α-cristobalite SiO2(101) with a single-silanol surface concentration of 4.9 × 10¹⁴ cm⁻², reaction O-H* + SnBr4 → O-SnBr3* + HBr (first ligand exchange), A_cell = 1.63 nm² by transition-state theory on r2SCAN+rVV10 (remark: this method missed its lab check on barriers; the products lie above the transition state) → log10 of the rate of crossing the barrier in s⁻¹ (from the gas at 1 Torr, per free site, 100 °C) -3.2, log10 of the rate of crossing the barrier in s⁻¹ (from the gas at 1 Torr, per free site, 200 °C) -2.8, log10 of the rate of crossing the barrier in s⁻¹ (from the gas at 1 Torr, per free site, 300 °C) -2.5, log10 of the rate of crossing the barrier in s⁻¹ (from the gas at 1 Torr, per free site, 400 °C) -2.3, log10 of the rate constant of crossing the barrier in s⁻¹ (from the adsorbed state, 100 °C) 2.3, log10 of the rate constant of crossing the barrier in s⁻¹ (from the adsorbed state, 200 °C) 4.3